When Zn incorporated on the Sn sublattice (Zn$_{Sn}$) in rutile SnO$_2$ [No. 136] (overall spin moment 3 μB when the defect charge is +1, 2 μB when it is 0) is calculated with DD-r2SCAN (remark: the same atoms are lower as another defect; the carrier changes its orbital on the way; from an extrapolated curve; such barriers missed their lab check, and real ones can be far lower), the classical electron capture barrier at charge +1 from the configuration coordinate diagram is 0.51 eV and the hole capture barrier E$_b$ (classical, CCD, initial charge state q = 0) is 0.00 eV.

We ran r2SCAN on Y-substituted GaAs (F-43m, 3.12% Y occupancy on the Ga site, 6.9×10²⁰ cm⁻³) (periodically repeated neutral dopants, lattice constants fixed at the undoped r2SCAN values, no SOC) (remark: not checked against measurements) and found that its host-band free-carrier density normalised to the dopant density is 0.00.

We ran G₀W₀@r2SCAN + r2SCAN relaxation energies on Au incorporated on the La sublattice (Au$_{La}$) in rhombohedral LaAlO$_3$ (remark: spin-orbit coupling matters here, and is left out; less sure for a partly filled d or f shell; r2SCAN misplaces the host's 4f levels; a charge may not be stable; an unsure finite-size correction; the host's gap may be too narrow; not converged with the cell's size; not checked against measurements) and found that its (3−/4−) charge transition level above the VBM is 5.51 eV.

We ran r2SCAN on a N–O defect pair (N$_{P}$–O$_{P}$) in cubic GaP (charge state +1) (remark: such values missed their lab check, which had only other elements; one k-point can split like atoms by about 0.3 eV) and found that its Ga 2p E$_B$(defective) − E$_B$(pristine) in the initial-state picture for an atom 1.7 Å from the defect centre is 1.37 eV, its initial-state Ga 2p core-level binding-energy shift relative to the perfect crystal, averaged over 2 atoms 2.8 Å from the defect center is 0.80 eV, its initial-state Ga 2p core-level binding-energy shift relative to the perfect crystal, averaged over 2 atoms 2.9 Å from the defect center is 0.73 eV, its P 2p E$_B$(defective) − E$_B$(pristine) in the initial-state picture for an atom 3.0 Å from the defect centre is 0.34 eV, its P 2p E$_B$(defective) − E$_B$(pristine) in the initial-state picture for an atom 3.1 Å from the defect centre is 0.34 eV and its P 2p E$_B$(defective) − E$_B$(pristine) in the initial-state picture for an atom 3.4 Å from the defect centre is 0.50 eV.

We ran HSE06 on an O vacancy in amorphous In-Sn-Zn oxide (In:Sn:Zn = 3:1:2) (mean over 3 sites with 2 In + 1 Sn around the O site, Fermi level at the conduction band minimum, against ½O2) (remark: a learned potential made the glass; not checked against measurements) and found that its formation energy at charge +2 is 1.74 eV.

We ran RPBE//r2SCAN+rVV10 on the etch step (*Ge)3GeBr + H2O(g) + H2O(g) → (*Ge)3Ge(OH) + HBr(g) + H2O(g) (H2O replacing Br, with a second H2O as the proton's relay) on Ge(111) with one Br on each top Ge atom (periodic surface cell, 1.25 nm² in area) (remark: r2SCAN+rVV10 missed its lab check on barriers; a higher saddle may lie on the way) and found that its forward activation barrier starting from the adsorbed reactant is 2.03 eV, its transition-state energy relative to the separated reactants is 1.93 eV and its reverse activation barrier relative to the adsorbed products is 1.59 eV.

We ran r2SCAN+rVV10//rev-vdW-DF2 on the reaction SiH3N(CH3)2* → N(CH3)2* + SiH3* on Ni/Si-terminated NiSi(111) precovered with 1.9 dmap per nm² (1.54 nm² cell, dmap: 1-dimethylamino-2-propoxide) (remark: the same calculation in rev-vdW-DF2 missed its lab check on clean surfaces' barriers; the layer has a lower arrangement that the search missed; any barrier to entering the layer is left out) and found that its saddle-point energy with respect to the gaseous reactant is -0.77 eV.

We ran r2SCAN on Zr [No. 194] (sheared along [1$\bar{1}$00] on (0001), cell otherwise free to relax) (remark: not checked against measurements) and found that its γ$_{eng}$ at τ$_{peak}$ is 17.5 %.

We ran r2SCAN-D4/SMD//B3LYP-D4 on the cleavage of the Hf–O bond by HF in water for the Hf(OH)$_3$-OHf(OH)$_3$ cluster model of HfO$_2$ (extra explicit waters: 6, etchant: 1 M, path: new group binds to the metal first) (remark: this method missed its lab check; the metal has fewer neighbors than in many solids, so may react far more easily than its film; the metal may hold too few waters; ωB97M-V's barriers on metals are below measured ones; forms with a further bridge, which can be much lower, were left out) and found that its free energy of activation ΔG$_{act}$ (25 °C, max. rise from reactants or any prior minimum) is 52.1 kJ/mol and its log₁₀(k$_{TST}$/s⁻¹) per bond (25 °C, [etchant] = 1 M) is 3.7.

We ran HSE06-D3(BJ)//r2SCAN+rVV10 on the reaction B(CH3)3(g) → B(CH3)2* + CH3* (dissociative adsorption) at the two atoms of one dimer (bare Si and bare Si) on otherwise Cl-covered Si(001)-2×1 (2.36 nm² cell) (remark: not checked against measurements) and found that its adsorption energy prior to reaction (negative values indicate binding) is -0.48 eV and its product energy relative to the isolated reactants is -2.32 eV.

When a Hf–O defect pair (Hf$_{Zr}$–O$_{i}$) in monoclinic ZrO$_2$ (charge +1, spin 1/2, about C1 symmetry, nucleus: Zr with 8 O at 2.10 to 2.30 Å, 2.19 Å from the atom with the most spin) is calculated with DD-PBE0 on HSE06 geometries (remark: this charge is never the stable one; the sign means little, as η is near 1), the e²qQ/h (⁹¹Zr) is 33.5 MHz.

We ran DD-PBE0 on HSE06 geometries on an Al–Ca defect pair (Al$_{Y}$–Ca$_{Y}$) in cubic Y$_2$O$_3$ [No. 206] (charge 0, spin 1/2, on the Y site with 6 O at a mean 2.28 Å and the Y site with 6 O at a mean 2.28 Å, about C1 symmetry, nucleus: Y with 6 O at 2.24 to 2.35 Å, 5.0 Å from the atom with the most spin) (remark: a lower, rearranged state exists; the isotropic part lacks core polarization) and found that its isotropic HFCC of ⁸⁹Y is -0.60 MHz and its ⁸⁹Y uniaxial hyperfine constant (A∥ − a$_{iso}$)/2 is -0.39 MHz.

When the aqueous oxidation of the Si-Si bond of Si(NH2)3-SiH3 (a cluster model of silicon-rich nitride) by peracetic acid (extra explicit H2O: 3, etchant: 1 mol/L, reaction type: multistep oxidation) is calculated with ωB97M-V/C-PCM//B3LYP-D4 (remark: this method missed its lab check; the change with temperature is unreliable), the log₁₀(k$_{TST}$/s⁻¹) per bond (80 °C, [etchant] = 1 M) is 4.4.

When the reactant complex of the gas-phase abstraction SiH(N(CH3)2)3 + Cl → Si(N(CH3)2)3 + HCl (doublet spin state) is calculated with ωB97M-V//ωB97X-D3(BJ) (remark: not checked against measurements), the enthalpy relative to the separated reactants at 298 K is -85.7 kJ/mol.

We ran RPBE//r2SCAN+rVV10 on the reaction Ti* + WCl6(g) → [1 W in Ti's place, with 2 Cl adsorbed]* + TiCl4(g) at a top Ti atom (originally bonded to 5 O) on bare anatase TiO2(101) (1.55 nm² cell) (remark: not checked against measurements) and found that its reaction energy for the conversion step is -1.09 eV.

We ran DD-PBE0 on HSE06 geometries on Pt on Ti's site in tetragonal SrTiO3 [I4/mcm] (charge -1, spin 1/2, about C1 symmetry, nucleus: O with 1 Ti at 1.79 Å, 1 Pt at 2.17 Å and 3 Sr at 2.54 to 2.77 Å, 2.17 Å from the atom with the most spin) (remark: some of the distortion may be the host's own) and found that its ¹⁷O A$_{iso}$ is -130 MHz, its electron–nuclear dipolar coupling constant T for ¹⁷O (A∥ = A$_{iso}$ + 2T) is -16.5 MHz, its oxygen-17 quadrupole coupling constant (QCC) is -2.73 MHz and its atomic spin population (Voronoi partitioning) is 0.111 electrons.